formula & space group & case & method & remark & result \\
\hline
PdAuCu2 & R3m, No. 160 & - & BLYP & - & DOS near EF (about ±0.2 eV) 0.400 states/eV per atom; average Fermi velocity 7.602 10⁵ m/s \\
MgZr3N & Pmmm & at 4 GPa & OFR2 & - & DOS near EF (about ±0.2 eV) 0.577 states/eV per atom \\
Y4AsBiSb2 & Cmmm & - & DFT (PBEsol) & - & DOS near EF (about ±0.2 eV) 0.160 states/eV per atom \\
MgAu6In & P-6m2, No. 187 & - & DFT (r2SCAN) & doubtful & DOS near EF (about ±0.2 eV) 0.287 states/eV per atom \\